When ZrCr3N4 [Cmmm] is calculated with PBE (remark: not the ground state; doubtful), the electronic DOS in a window of about ±0.2 eV centered on the Fermi energy is 0.393 states/eV per atom and the spin polarisation in the vicinity of the Fermi level is 28.23 %.

When HfTe2 [P-3m1] is calculated with vdW-DF, the electronic DOS in a window of about ±0.2 eV centered on the Fermi energy is 0.143 states/eV per atom.

We ran PBE on Zn2Ge [Fd-3m] and found that its electronic DOS in a window of about ±0.2 eV centered on the Fermi energy is 0.346 states/eV per atom.

When Ni [Fm-3m] is calculated with PBE, the electronic DOS in a window of about ±0.2 eV centered on the Fermi energy is 1.690 states/eV per atom, the average vF is 2.854 10⁵ m/s, the spin polarisation in the vicinity of the Fermi level is -79.84 %, the Voigt–Reuss–Hill shear modulus is 95.83 GPa, the aggregate Young's modulus Y (VRH) is 247.9 GPa and the C11 is 280.2 GPa. Experiment gives it a shear modulus of 77 GPa (annealed), a Young's modulus of 200 GPa (annealed) and a C11 of 248.1 GPa (fcc, 298 K).